First-principles data

hexagonal antiperovskite Ba3LiN(11-20), Ba termination above LiBaN by r²SCAN+rVV10 → shift of the outer Ba atoms toward the vacuum, relative to the slab midplane 0.05 Å
tetragonal molybdenum germanide Mo5Ge3(110) (I4/mcm), half a layer of Ge termination above 2 Mo by r²SCAN → shift of the outer Ge atoms toward the vacuum, relative to the slab midplane -0.10 Å
rhombohedral iron aluminum fluoride FeAlF6(01-12) (R-3), F termination above 2 F by r²SCAN+U → shift of the outer F atoms toward the vacuum, relative to the slab midplane 0.00 Å
HoCo2Si2 (I4/mmm), (103) surface, ending in Co over Si by r²SCAN → shift of the outer Co atoms toward the vacuum, relative to the slab midplane -0.26 Å
double perovskite NiSr2TeO6(001) (C2/m), half a layer of Ni termination above O by r²SCAN+U → shift of the outer Ni atoms toward the vacuum, relative to the slab midplane -0.57 Å
Sr4Ca3Mg (P4/mmm), (101) surface, ending in half a plane of Mg over Sr by r²SCAN → shift of the outer Mg atoms toward the vacuum, relative to the slab midplane -0.16 Å
monoclinic Ba3NF3(100) (P21/m), F termination above Ba by r²SCAN → shift of the outer F atoms toward the vacuum, relative to the slab midplane -0.34 Å
β-ZnP2(001) (P21/c), P termination above P and ZnP by r²SCAN → shift of the outer P atoms toward the vacuum, relative to the slab midplane -0.18 Å
Rh3P2 (P-4m2), (001) surface, ending in Rh over P by r²SCAN → shift of the outer Rh atoms toward the vacuum, relative to the slab midplane -0.06 Å
CeNiAl4 (Cmcm), (100) surface, ending in CeNiAl4 over CeNiAl4 by r²SCAN → shift of the outer Ni atoms toward the vacuum, relative to the slab midplane -0.13 Å, shift of the outer Ce atoms toward the vacuum, relative to the slab midplane 0.16 Å
cubic Ni-Mn-Ga compound Ni2MnGa(110) (Fm-3m), Ni2MnGa termination above Ni2MnGa by r²SCAN → shift of the outer Ni atoms toward the vacuum, relative to the slab midplane -0.13 Å, shift of the outer Mn atoms toward the vacuum, relative to the slab midplane 0.12 Å, shift of the outer Ga atoms toward the vacuum, relative to the slab midplane 0.11 Å
CaAu3Ga (Pa-3), (100) surface, ending in Au over CaGa by r²SCAN → shift of the outer Au atoms toward the vacuum, relative to the slab midplane -0.20 Å
AgBiF4 (P4/mmm), (100) surface, ending in half a plane of BiF2 over AgF2 by r²SCAN → shift of the outer Bi atoms toward the vacuum, relative to the slab midplane -0.12 Å, shift of the outer F atoms toward the vacuum, relative to the slab midplane 0.04 Å
α-AlCaF5(10-2), F termination above CaAlF3 by r²SCAN → shift of the outer F atoms toward the vacuum, relative to the slab midplane -0.03 Å
trigonal InSiS3(10-13) (P-31m), S termination above S, half a layer of Si, S, In, S and S by r²SCAN+rVV10 → shift of the outer S atoms toward the vacuum, relative to the slab midplane -0.03 Å
orthorhombic zirconium rhodium phosphide ZrRhP(001) (Pnma), Rh termination above P by r²SCAN → shift of the outer Rh atoms toward the vacuum, relative to the slab midplane -0.26 Å
Sc3Hf2Si4 (P41212), (110) surface, ending in Sc5Si4 over 2 Si by r²SCAN → shift of the outer Si atoms toward the vacuum, relative to the slab midplane 0.04 Å
triclinic C2H20CuLi2N6O22P6(100) (P-1), H2O termination above O by r²SCAN+rVV10 → shift of the outer O atoms toward the vacuum, relative to the slab midplane -0.01 Å
FeWN2 (P63/mmc), (10-10) surface, ending in N over FeW by r²SCAN → shift of the outer N atoms toward the vacuum, relative to the slab midplane -0.21 Å
cubic Pt-Cu compound PtCu3(111) (Pm-3m), PtCu3 termination above PtCu3 by r²SCAN → shift of the outer Pt atoms toward the vacuum, relative to the slab midplane -0.04 Å, shift of the outer Cu atoms toward the vacuum, relative to the slab midplane -0.03 Å
α-Al2O3(0001) (R-3c), Al termination above 3 O by r²SCAN → shift of the outer Al atoms toward the vacuum, relative to the slab midplane -0.70 Å
tetragonal barium strontium niobium oxide BaSrNb4O12(001) (P4/mmm), half a layer of SrO2 termination above Nb2O4 by r²SCAN → shift of the outer Sr atoms toward the vacuum, relative to the slab midplane -0.11 Å, shift of the outer O atoms toward the vacuum, relative to the slab midplane 0.07 Å
monoclinic Eu-Ga compound EuGa(001) (C2/m), Eu termination above Eu and 2 Ga by r²SCAN → shift of the outer Eu atoms toward the vacuum, relative to the slab midplane -0.02 Å
monoclinic lithium barium tantalum nitride Li3Ba2TaN4(100) (C2/c), Li termination above Ba by r²SCAN → shift of the outer Li atoms toward the vacuum, relative to the slab midplane -0.23 Å
monoclinic ordered Hf0.5Zr0.5O2(11-1) (P21/c), O termination above HfZrO2 by r²SCAN → shift of the outer O atoms toward the vacuum, relative to the slab midplane 0.00 Å
pyrite-type RhSe2(100) (Pa-3), Se termination above Rh by r²SCAN → shift of the outer Se atoms toward the vacuum, relative to the slab midplane 0.01 Å
Ca2(O2)F2 (C2/m), (11-1) surface, ending in F over O by r²SCAN → shift of the outer F atoms toward the vacuum, relative to the slab midplane -0.02 Å
cubic cobalt titanium germanide Co2TiGe(111) (Fm-3m), half a layer of Ti termination above Co by r²SCAN → shift of the outer Ti atoms toward the vacuum, relative to the slab midplane -0.16 Å
Ti3Cu4 (I4/mmm), (101) surface, ending in half a plane of Ti over Cu and Ti by r²SCAN → shift of the outer Ti atoms toward the vacuum, relative to the slab midplane -0.15 Å
trigonal cesium hafnium fluoride Cs2HfF6(10-10) (P-3m1), Cs termination above F by r²SCAN → shift of the outer Cs atoms toward the vacuum, relative to the slab midplane -0.19 Å
tetragonal Fe2Cu2Sr3O5S2(101) (I4/mmm), half a layer of Sr termination above O by r²SCAN → shift of the outer Sr atoms toward the vacuum, relative to the slab midplane -0.33 Å
ZrPtSn (F-43m), (100) surface, ending in half a plane of Pt over ZrSn by r²SCAN → shift of the outer Pt atoms toward the vacuum, relative to the slab midplane -0.37 Å